Simulation summary

With r2SCAN, we obtain for CdHgZn4Se2Te4 (P2, monoclinic) a mass per unit volume of 6.646 g/cm³, a nearest-neighbor distance averaged over all atoms of 2.628 angstrom, a unit cell dimension a of 4.390 angstrom, a b lattice parameter of 9.745 angstrom, a lattice parameter c of 7.265 angstrom and a conventional unit cell angle β of 92.44 deg.